monoclinic arsenic triselenide (#12), Pd interstitial
functional: DD-RSH-CAM
minimum Pd–As interatomic distance in charge state +2: 2.43 angstrom
minimum Pd–As interatomic distance in charge state +1: 2.48 angstrom
minimum Pd–As interatomic distance in charge state 0: 2.42 angstrom